gaseous YCl2(NMe2), name: dichloro(dimethylamido)yttrium by ωB97M-V//ωB97X-D3(BJ) (remark: not checked against measurements) → vertical ionization energy 8.53 eV, adiabatic ionization energy 7.89 eV, vertical electron affinity 0.76 eV, adiabatic electron affinity 0.93 eV, anion vertical detachment energy 1.11 eV
gaseous LaCl3(PMe3), name: trichloro(trimethylphosphine)lanthanum by r²SCAN-D4//ωB97X-D3(BJ) (remark: not checked against measurements) → vertical ionization energy 9.13 eV, adiabatic ionization energy 7.97 eV, vertical electron affinity 0.28 eV, adiabatic electron affinity 0.78 eV, anion vertical detachment energy 1.22 eV
gaseous PCl2(NEt2), name: dichloro(diethylamino)phosphine by CCSD(T)//ωB97X-D3(BJ) (remark: not checked against measurements) → vertical ionization energy 9.17 eV, adiabatic electron affinity 0.78 eV, anion vertical detachment energy 3.07 eV
gaseous Sc(tBu)Cl2, name: (tert-butyl)dichloroscandium by r²SCAN-D4//ωB97X-D3(BJ) (remark: not checked against measurements) → vertical ionization energy 8.11 eV, adiabatic ionization energy (the cation is rearranged) 7.35 eV, vertical electron affinity 0.76 eV, adiabatic electron affinity 1.18 eV, anion vertical detachment energy 1.58 eV
gaseous BMe2(tBu), name: (tert-butyl)dimethylborane by r²SCAN-D4//ωB97X-D3(BJ) (remark: this method's mean absolute error is over its lab check's limit) → vertical ionization energy 9.25 eV
gaseous Mo(allyl)2, name: bis(allyl)molybdenum by CCSD(T)//ωB97X-D3(BJ) (remark: not checked against measurements; a ground state's spin is unsure) → vertical ionization energy 6.84 eV, adiabatic ionization energy 6.32 eV, vertical electron affinity 0.30 eV, adiabatic electron affinity 0.84 eV, anion vertical detachment energy 1.35 eV
gaseous SbMe2(NEtMe), name: (ethylmethylamido)dimethylantimony by CCSD(T)//ωB97X-D3(BJ) (remark: not checked against measurements) → vertical ionization energy 7.84 eV, adiabatic ionization energy 7.24 eV
gaseous S(NEtMe)2, name: bis(ethylmethylamido)sulfur by r²SCAN-D4//ωB97X-D3(BJ) (remark: not checked against measurements) → vertical ionization energy 7.60 eV, adiabatic ionization energy 6.84 eV